Calculations on Ga4N2AsSb (P3m1) with DFT (LDA) yield a calculated band gap of 0.00 eV.